Simulation summary

formula  space group  case  theory  remark  hole eff. mass (directional harmonic avg.) [mₑ]  lab value
ZnMgSe$_{2}$  Pmc2$_{1}$  m/n superlattice, m = 1, n = 1  BLYP+D3  -  0.411  -
PbBrCl  Cmmm  m/n superlattice, m = 1, n = 1  PBE  -  1.130  -
wurtzite GaAs  P63mc  -  GLLB-SC  -  0.130  GaAs (zincblende, F-43m): hole mass 0.45 m_e
Ge$_{2}$SnSiO$_{8}$  P1  m/n superlattice, m = 1, n = 1  PBEsol  doubtful  3.337  -